{"compound": "monoclinic CAsF5N2OSe2", "space_group": "P21/c, monoclinic", "system": "using the CAsF5N2OS2 cell parameters", "method": "HISS", "remark": "doubtful", "hole mass (harmonic mean over directions) [m_e]": 7.382}